DFT results

crystal, symmetry, method, result
cubic Na-Rb-Au compound NaRbAu₂, Fm-3m, PET-OMAD-S (machine-learned potential), lowest optical phonon at the zone centre (negative if imaginary) 28.21 cm⁻¹
rhombohedral InBGaAl₂As₅, R3m, PET-OMAD-S (machine-learned potential), lowest optical phonon at the zone centre (negative if imaginary) 35.42 cm⁻¹
monoclinic CuSbCl₄, P2/m, vdW-DF2, lowest optical phonon at the zone centre (negative if imaginary) 49.74 cm⁻¹
orthorhombic YTaO₄ (yttrium tantalum oxide), Cmmm, PBEsol, lowest optical phonon at the zone centre (negative if imaginary) -97.74 cm⁻¹; mean electronic relative permittivity 4.916; long-wavelength refractive index (mean over directions) 2.217
hexagonal NbW₃Se₈ (niobium tungsten selenide), P-6m2, r²SCAN+rVV10, lowest optical phonon at the zone centre (negative if imaginary) 14.74 cm⁻¹
antiperovskite AlTi₃C, -, revPBE, lowest optical phonon at the zone centre (negative if imaginary) 218.2 cm⁻¹
HgAs2O6, P-31m, PBE+D4, lowest optical phonon at the zone centre (negative if imaginary) 100.2 cm⁻¹
LaHfNO2, Pmma, SevenNet-0 (machine-learned potential), lowest optical phonon at the zone centre (negative if imaginary) -208.8 cm⁻¹